Simulation summary

Task: estimate the rev-vdW-DF2 result for the reaction MoOCl4(g) + 4/3 CH3OH(g) → Mo(s) + 1/3 CO2(g) + CO(g) + 4 HCl(g) + 2/3 H2O(g) (remark: this method missed its lab check, putting depositions too far uphill).
Answer: electronic reaction energy ΔE$_r$ 2.64 eV, thermodynamic driving force as ΔG of reaction at 200 °C, each gas at 1 bar -0.14 eV, thermodynamic driving force as ΔG of reaction at 300 °C, each gas at 1 bar -0.63 eV and thermodynamic driving force as ΔG of reaction at 400 °C, each gas at 1 bar -1.12 eV

Task: estimate the r2SCAN+rVV10//rev-vdW-DF2 result for the reaction 1/2 [RhCl(PF3)2]2(g) + 1/6 (CH3)2NNH2(g) → Rh(s) + 2 PF3(g) + 1/3 HCN(g) + HCl(g) (remark: this method missed its lab check, putting depositions too far uphill).
Answer: electronic reaction energy ΔE$_r$ 2.20 eV, thermodynamic driving force as ΔG of reaction at 200 °C, each gas at 1 bar -0.05 eV, thermodynamic driving force as ΔG of reaction at 300 °C, each gas at 1 bar -0.46 eV and thermodynamic driving force as ΔG of reaction at 400 °C, each gas at 1 bar -0.87 eV

Q: What does r2SCAN+rVV10//rev-vdW-DF2 give for the reaction 5/2 [Al(N(CH3)2)3]2(g) + TiI4(g) → TiAl(s) + 4 Al(N(CH3)2)2I(g) + 7/2 HN(CH3)2(g) + 7/2 CH3NCH2(g) (remark: this method missed its lab check, putting depositions too far uphill)?
A: The electronic reaction energy ΔE$_r$ is 11.11 eV, the thermodynamic driving force as ΔG of reaction at 200 °C, each gas at 1 bar is 4.09 eV, the thermodynamic driving force as ΔG of reaction at 300 °C, each gas at 1 bar is 2.73 eV and the thermodynamic driving force as ΔG of reaction at 400 °C, each gas at 1 bar is 1.38 eV.

Q: What does RPBE//rev-vdW-DF2 give for the reaction 3 Ir(s) + SiH(CH3)3(g) → Ir3Si(s) + 1/2 C(s) + 5/2 CH4(g) (remark: not checked against measurements)?
A: The electronic reaction energy ΔE$_r$ is -1.81 eV, the thermodynamic driving force as ΔG of reaction at 200 °C, each gas at 1 bar is -2.54 eV, the thermodynamic driving force as ΔG of reaction at 300 °C, each gas at 1 bar is -2.69 eV and the thermodynamic driving force as ΔG of reaction at 400 °C, each gas at 1 bar is -2.83 eV.

Task: estimate the RPBE//rev-vdW-DF2 result for the reaction IrCl(CO)3(g) + SiH3CH3(g) → IrSi(s) + 3 CO(g) + H2(g) + CH3(g) + HCl(g) (remark: this method missed its lab check, putting depositions too far uphill).
Answer: electronic reaction energy ΔE$_r$ 2.75 eV, thermodynamic driving force as ΔG of reaction at 200 °C, each gas at 1 bar -0.04 eV, thermodynamic driving force as ΔG of reaction at 300 °C, each gas at 1 bar -0.56 eV and thermodynamic driving force as ΔG of reaction at 400 °C, each gas at 1 bar -1.07 eV

Task: estimate the optB88-vdW//rev-vdW-DF2 result for the reaction RuF5(g) + 9/2 SiHCl3(g) → RuSi(s) + 9/4 SiCl4(g) + 5/4 SiF4(g) + 9/2 HCl(g) (remark: this method missed its lab check, putting depositions too far uphill).
Answer: electronic reaction energy ΔE$_r$ -7.96 eV, thermodynamic driving force as ΔG of reaction at 200 °C, each gas at 1 bar -9.08 eV, thermodynamic driving force as ΔG of reaction at 300 °C, each gas at 1 bar -9.30 eV and thermodynamic driving force as ΔG of reaction at 400 °C, each gas at 1 bar -9.52 eV

Task: estimate the RPBE//rev-vdW-DF2 result for the reaction 3 NiSi(s) + Si3H8(g) → 3 NiSi2(s) + 4 H2(g) (remark: not checked against measurements).
Answer: electronic reaction energy ΔE$_r$ -0.26 eV, thermodynamic driving force as ΔG of reaction at 200 °C, each gas at 1 bar -1.73 eV, thermodynamic driving force as ΔG of reaction at 300 °C, each gas at 1 bar -2.00 eV and thermodynamic driving force as ΔG of reaction at 400 °C, each gas at 1 bar -2.28 eV

Q: What does optB88-vdW//rev-vdW-DF2 give for the reaction RuH2(PF3)4(g) → Ru(s) + 4 PF3(g) + H2(g) (remark: this method missed its lab check, putting depositions too far uphill)?
A: The electronic reaction energy ΔE$_r$ is 2.10 eV, the thermodynamic driving force as ΔG of reaction at 200 °C, each gas at 1 bar is -1.07 eV, the thermodynamic driving force as ΔG of reaction at 300 °C, each gas at 1 bar is -1.67 eV and the thermodynamic driving force as ΔG of reaction at 400 °C, each gas at 1 bar is -2.25 eV.

Q: What does RPBE//rev-vdW-DF2 give for the reaction Ni(CH$_2$CHCH$_2$)$_2$(g) + 2/3 Si$_3$H$_8$(g) → NiSi$_2$(s) + 2 CH$_3$CHCH$_2$(g) + 5/3 H$_2$(g), per Ni(CH$_2$CHCH$_2$)$_2$ consumed (remark: this method missed its lab check, putting depositions too far uphill)?
A: The electronic reaction energy ΔE$_r$ is -2.77 eV, the thermodynamic driving force as ΔG of reaction at 200 °C, each gas at 1 bar is -3.81 eV, the thermodynamic driving force as ΔG of reaction at 300 °C, each gas at 1 bar is -4.04 eV and the thermodynamic driving force as ΔG of reaction at 400 °C, each gas at 1 bar is -4.27 eV.

Q: What does optB88-vdW//rev-vdW-DF2 give for the heterogeneous reaction RhCl(PF3)2(gas) + 2 Al(CH3)3(gas) → RhAl(solid) + Al(CH3)2Cl(gas) + 2 PF3(gas) + 4 CH3(gas) (remark: this method missed its lab check, putting depositions too far uphill)?
A: The electronic reaction energy ΔE$_r$ is 3.71 eV, the thermodynamic driving force as ΔG of reaction at 200 °C, each gas at 1 bar is 0.69 eV, the thermodynamic driving force as ΔG of reaction at 300 °C, each gas at 1 bar is 0.16 eV and the thermodynamic driving force as ΔG of reaction at 400 °C, each gas at 1 bar is -0.37 eV.

Task: estimate the RPBE//rev-vdW-DF2 result for the reaction TiCl4(g) + 2 SiHCl3(g) + 4 H2(g) → TiSi2(s) + 10 HCl(g) (remark: this method missed its lab check, putting depositions too far uphill).
Answer: electronic reaction energy ΔE$_r$ 7.38 eV, thermodynamic driving force as ΔG of reaction at 200 °C, each gas at 1 bar 5.37 eV, thermodynamic driving force as ΔG of reaction at 300 °C, each gas at 1 bar 4.95 eV and thermodynamic driving force as ΔG of reaction at 400 °C, each gas at 1 bar 4.54 eV

Q: What does optB88-vdW//rev-vdW-DF2 give for the reaction 5/3 CuAl2(s) + AlH(CH3)2(g) → 2/3 Al4C3(s) + 5/3 CuAl(s) + 7/2 H2(g) (remark: this method missed its lab check, putting depositions too far uphill)?
A: The electronic reaction energy ΔE$_r$ is -0.76 eV, the thermodynamic driving force as ΔG of reaction at 200 °C, each gas at 1 bar is -2.11 eV, the thermodynamic driving force as ΔG of reaction at 300 °C, each gas at 1 bar is -2.28 eV and the thermodynamic driving force as ΔG of reaction at 400 °C, each gas at 1 bar is -2.46 eV.

Q: What does RPBE//rev-vdW-DF2 give for the reaction Ir(MeCp)(chd)(g) + 41/3 O2(g) → Ir(s) + 12 CO2(g) + 25/6 H2(g) + 10/3 H2O(g) (chd: 1,3-cyclohexadiene) (remark: this method missed its lab check, putting depositions too far uphill)?
A: The electronic reaction energy ΔE$_r$ is -55.32 eV, the thermodynamic driving force as ΔG of reaction at 200 °C, each gas at 1 bar is -58.37 eV, the thermodynamic driving force as ΔG of reaction at 300 °C, each gas at 1 bar is -58.93 eV and the thermodynamic driving force as ΔG of reaction at 400 °C, each gas at 1 bar is -59.50 eV.

Q: What does RPBE//rev-vdW-DF2 give for the reaction 13/6 NbSi2(s) + Nb(CH3O)5(g) → 5/2 SiO2(s) + 19/6 NbC(s) + 11/6 SiC(s) + 15/2 H2(g) (remark: this method missed its lab check, putting depositions too far uphill)?
A: The electronic reaction energy ΔE$_r$ is -5.64 eV, the thermodynamic driving force as ΔG of reaction at 200 °C, each gas at 1 bar is -9.95 eV, the thermodynamic driving force as ΔG of reaction at 300 °C, each gas at 1 bar is -10.52 eV and the thermodynamic driving force as ΔG of reaction at 400 °C, each gas at 1 bar is -11.10 eV.

Q: What does rev-vdW-DF2 give for the reaction W((CH3)3CN)2(N(CH3)2)2(g) + 5 SiH2I2(g) → WSi2(s) + 2 CH3C(CH2)CH3(g) + 2 CH3NCH2(g) + 3 SiI2(g) + 2 H2(g) + 2 NH3(g) + 4 HI(g) (remark: this method missed its lab check, putting depositions too far uphill)?
A: The electronic reaction energy ΔE$_r$ is 7.75 eV, the thermodynamic driving force as ΔG of reaction at 200 °C, each gas at 1 bar is 1.07 eV, the thermodynamic driving force as ΔG of reaction at 300 °C, each gas at 1 bar is -0.20 eV and the thermodynamic driving force as ΔG of reaction at 400 °C, each gas at 1 bar is -1.48 eV.

Task: estimate the optB88-vdW//rev-vdW-DF2 result for the reaction Ru(C6H6)(chd)(g) + 6 AlH3(N(CH3)3)(g) → RuAl6(s) + 2 C6H6(g) + 6 N(CH3)3(g) + 10 H2(g) (chd: 1,3-cyclohexadiene) (remark: this method missed its lab check, putting depositions too far uphill).
Answer: electronic reaction energy ΔE$_r$ -2.16 eV, thermodynamic driving force as ΔG of reaction at 200 °C, each gas at 1 bar -9.09 eV, thermodynamic driving force as ΔG of reaction at 300 °C, each gas at 1 bar -10.40 eV and thermodynamic driving force as ΔG of reaction at 400 °C, each gas at 1 bar -11.73 eV

Q: What does optB88-vdW//rev-vdW-DF2 give for the reaction 21 CuAl2(s) + Cu(hfac)2(g) → 4/3 Al2O3(s) + 10/3 Al4C3(s) + 4 AlF3(s) + 22 CuAl(s) + H2(g) (hfac: hexafluoroacetylacetonate) (remark: this method missed its lab check, putting depositions too far uphill)?
A: The electronic reaction energy ΔE$_r$ is -56.62 eV, the thermodynamic driving force as ΔG of reaction at 200 °C, each gas at 1 bar is -54.59 eV, the thermodynamic driving force as ΔG of reaction at 300 °C, each gas at 1 bar is -54.05 eV and the thermodynamic driving force as ΔG of reaction at 400 °C, each gas at 1 bar is -53.50 eV.

Task: estimate the r2SCAN+rVV10//rev-vdW-DF2 result for the reaction Ni(dmap)2(g) + H2(g) → Ni(s) + 2 CH3CHCHN(CH3)CH3(g) + 2 H2O(g) (dmap: 1-dimethylamino-2-propoxide) (remark: this method missed its lab check, putting depositions too far uphill).
Answer: electronic reaction energy ΔE$_r$ 0.47 eV, thermodynamic driving force as ΔG of reaction at 200 °C, each gas at 1 bar -1.67 eV, thermodynamic driving force as ΔG of reaction at 300 °C, each gas at 1 bar -2.11 eV and thermodynamic driving force as ΔG of reaction at 400 °C, each gas at 1 bar -2.54 eV

Task: estimate the RPBE//rev-vdW-DF2 result for the reaction Sc(acac)3(g) + 3 [Al(CH3)2Cl]2(g) → Al3Sc(s) + 3 Al(acac)Cl2(g) + 4 CH3CCH(g) + 10 H2(g) (acac: acetylacetonate) (remark: this method missed its lab check, putting depositions too far uphill).
Answer: electronic reaction energy ΔE$_r$ 13.09 eV, thermodynamic driving force as ΔG of reaction at 200 °C, each gas at 1 bar 3.88 eV, thermodynamic driving force as ΔG of reaction at 300 °C, each gas at 1 bar 2.35 eV and thermodynamic driving force as ΔG of reaction at 400 °C, each gas at 1 bar 0.81 eV

Task: estimate the r2SCAN+rVV10//rev-vdW-DF2 result for the reaction Pt(PF3)4(g) + SiH3CH3(g) → PtSi(s) + 4 PF3(g) + H2(g) + CH4(g) (remark: this method missed its lab check, putting depositions too far uphill).
Answer: electronic reaction energy ΔE$_r$ 0.70 eV, thermodynamic driving force as ΔG of reaction at 200 °C, each gas at 1 bar -2.27 eV, thermodynamic driving force as ΔG of reaction at 300 °C, each gas at 1 bar -2.83 eV and thermodynamic driving force as ΔG of reaction at 400 °C, each gas at 1 bar -3.39 eV

Q: What does r2SCAN+rVV10//rev-vdW-DF2 give for the reaction Ru(s) + O2(g) → RuO2(s) (remark: not checked against measurements)?
A: The electronic reaction energy ΔE$_r$ is -3.73 eV, the thermodynamic driving force as ΔG of reaction at 200 °C, each gas at 1 bar is -2.77 eV, the thermodynamic driving force as ΔG of reaction at 300 °C, each gas at 1 bar is -2.58 eV and the thermodynamic driving force as ΔG of reaction at 400 °C, each gas at 1 bar is -2.40 eV.

Q: What does rev-vdW-DF2 give for the reaction Ir(acac)(CO)2(g) → Ir(s) + 13/4 C(s) + 2 CO2(g) + 7/4 CH4(g) (acac: acetylacetonate) (remark: this method missed its lab check, putting depositions too far uphill)?
A: The electronic reaction energy ΔE$_r$ is -2.57 eV, the thermodynamic driving force as ΔG of reaction at 200 °C, each gas at 1 bar is -4.21 eV, the thermodynamic driving force as ΔG of reaction at 300 °C, each gas at 1 bar is -4.52 eV and the thermodynamic driving force as ΔG of reaction at 400 °C, each gas at 1 bar is -4.82 eV.

Task: estimate the r2SCAN+rVV10//rev-vdW-DF2 result for the reaction Co(Me-amd)2(g) + Al(C2H5)3(g) → CoAl(s) + 2 CH3CN(g) + 4 C2H4(g) + 2 HCN(g) + 9/2 H2(g) (Me-amd: N,N'-dimethylacetamidinate) (remark: this method missed its lab check, putting depositions too far uphill).
Answer: electronic reaction energy ΔE$_r$ 7.51 eV, thermodynamic driving force as ΔG of reaction at 200 °C, each gas at 1 bar -0.60 eV, thermodynamic driving force as ΔG of reaction at 300 °C, each gas at 1 bar -1.99 eV and thermodynamic driving force as ΔG of reaction at 400 °C, each gas at 1 bar -3.39 eV

Task: estimate the rev-vdW-DF2 result for the reaction Mo(s) + O2(g) → MoO2(s) (remark: not checked against measurements).
Answer: electronic reaction energy ΔE$_r$ -6.27 eV, thermodynamic driving force as ΔG of reaction at 200 °C, each gas at 1 bar -5.32 eV, thermodynamic driving force as ΔG of reaction at 300 °C, each gas at 1 bar -5.13 eV and thermodynamic driving force as ΔG of reaction at 400 °C, each gas at 1 bar -4.94 eV

Task: estimate the r2SCAN+rVV10//rev-vdW-DF2 result for the reaction RuCl4(g) → 1/2 [RuCl4]2(g) (remark: this method missed its lab check, putting depositions too far uphill).
Answer: electronic reaction energy ΔE$_r$ -0.63 eV, thermodynamic driving force as ΔG of reaction at 200 °C, each gas at 1 bar -0.20 eV, thermodynamic driving force as ΔG of reaction at 300 °C, each gas at 1 bar -0.12 eV and thermodynamic driving force as ΔG of reaction at 400 °C, each gas at 1 bar -0.04 eV

Q: What does RPBE//rev-vdW-DF2 give for the reaction 23/2 NiAl(s) + Ni(Me-amd)2(g) → 5/2 Ni5Al3(s) + 4 AlN(s) + 7/2 C(s) + 9/2 CH4(g) (Me-amd: N,N'-dimethylacetamidinate) (remark: this method missed its lab check, putting depositions too far uphill)?
A: The electronic reaction energy ΔE$_r$ is -10.34 eV, the thermodynamic driving force as ΔG of reaction at 200 °C, each gas at 1 bar is -11.93 eV, the thermodynamic driving force as ΔG of reaction at 300 °C, each gas at 1 bar is -12.19 eV and the thermodynamic driving force as ΔG of reaction at 400 °C, each gas at 1 bar is -12.44 eV.

Task: estimate the RPBE//rev-vdW-DF2 result for the reaction 2 Co(acac)2(g) + 9 Al(CH3)3(g) → Co2Al9(s) + 5/6 CH3CHCH2(g) + 21/2 C2H4(g) + 8 CO(g) + 31/2 CH4(g) (acac: acetylacetonate) (remark: this method missed its lab check, putting depositions too far uphill).
Answer: electronic reaction energy ΔE$_r$ 1.28 eV, thermodynamic driving force as ΔG of reaction at 200 °C, each gas at 1 bar -13.29 eV, thermodynamic driving force as ΔG of reaction at 300 °C, each gas at 1 bar -16.12 eV and thermodynamic driving force as ΔG of reaction at 400 °C, each gas at 1 bar -18.88 eV

Q: What does RPBE//rev-vdW-DF2 give for the reaction 4 RuSi(s) + Si2H6(g) → 2 Ru2Si3(s) + 3 H2(g) (remark: not checked against measurements)?
A: The electronic reaction energy ΔE$_r$ is -1.25 eV, the thermodynamic driving force as ΔG of reaction at 200 °C, each gas at 1 bar is -2.17 eV, the thermodynamic driving force as ΔG of reaction at 300 °C, each gas at 1 bar is -2.35 eV and the thermodynamic driving force as ΔG of reaction at 400 °C, each gas at 1 bar is -2.52 eV.

Q: What does r2SCAN+rVV10//rev-vdW-DF2 give for the reaction 2 TaBr5(g) + 13/2 [AlH(CH3)2]2(g) → Ta2Al(s) + 5 Al(CH3)3(g) + 4 Al(CH3)2Br(g) + 3 Al(CH3)Br2(g) + 13/2 H2(g) (remark: this method missed its lab check, putting depositions too far uphill)?
A: The electronic reaction energy ΔE$_r$ is 0.45 eV, the thermodynamic driving force as ΔG of reaction at 200 °C, each gas at 1 bar is -7.20 eV, the thermodynamic driving force as ΔG of reaction at 300 °C, each gas at 1 bar is -8.68 eV and the thermodynamic driving force as ΔG of reaction at 400 °C, each gas at 1 bar is -10.16 eV.

Q: What does RPBE//rev-vdW-DF2 give for the reaction 2 Ir(EtCp)(cod)(g) + 9 Al(N(CH3)2)3(g) → Ir2Al9(s) + 27 CH3NCH2(g) + 15 C2H4(g) + 9/2 H2(g) (cod: 1,5-cyclooctadiene) (remark: this method missed its lab check, putting depositions too far uphill)?
A: The electronic reaction energy ΔE$_r$ is 26.90 eV, the thermodynamic driving force as ΔG of reaction at 200 °C, each gas at 1 bar is -5.16 eV, the thermodynamic driving force as ΔG of reaction at 300 °C, each gas at 1 bar is -10.99 eV and the thermodynamic driving force as ΔG of reaction at 400 °C, each gas at 1 bar is -16.80 eV.

Q: What does RPBE//rev-vdW-DF2 give for the reaction Al(CH3CH(CH2)CH3)3(g) + RuO4(g) → RuAl(s) + 3/2 CH3CH(CH3)CH3(g) + 3/2 CH3C(CH2)CH3(g) + 2 O2(g) (remark: this method missed its lab check, putting depositions too far uphill)?
A: The electronic reaction energy ΔE$_r$ is 1.61 eV, the thermodynamic driving force as ΔG of reaction at 200 °C, each gas at 1 bar is -0.66 eV, the thermodynamic driving force as ΔG of reaction at 300 °C, each gas at 1 bar is -1.11 eV and the thermodynamic driving force as ΔG of reaction at 400 °C, each gas at 1 bar is -1.55 eV.

Task: estimate the r2SCAN+rVV10//rev-vdW-DF2 result for the reaction Ni(CH2CHCH2)Cp(g) + 1/3 Si3H8(g) → NiSi(s) + 8/5 CpH(g) + 23/15 H2(g) (remark: this method missed its lab check, putting depositions too far uphill).
Answer: electronic reaction energy ΔE$_r$ -1.30 eV, thermodynamic driving force as ΔG of reaction at 200 °C, each gas at 1 bar -2.36 eV, thermodynamic driving force as ΔG of reaction at 300 °C, each gas at 1 bar -2.55 eV and thermodynamic driving force as ΔG of reaction at 400 °C, each gas at 1 bar -2.75 eV